Compound; Symmetry; Functional; Remark; Excess of the least direct gap over the band gap by DD-r2SCANH [eV]
Bi2SiO5; Cmc21; DD-r2SCANH with spin-orbit coupling; -; 0.05
Mg5ZnN4; Pmmn; DD-r2SCANH with spin-orbit coupling; -; 0.07
NaNb3O8; P21/c, monoclinic; DD-r2SCANH with spin-orbit coupling; -; 0.00
Tm3Sb5O12; I-43m, cubic; DD-r2SCANH; 4f levels left out; 0.01
SrWN3; C2/m; DD-r2SCANH with spin-orbit coupling; -; 0.12
SbP2O7; P21/c, monoclinic; DD-r2SCANH with spin-orbit coupling; -; 0.04
elpasolite Cs2NaInF6; -; DD-r2SCANH with spin-orbit coupling; -; 0.00
CsLiZnO2; I-4m2, tetragonal; DD-r2SCANH with spin-orbit coupling; -; 0.04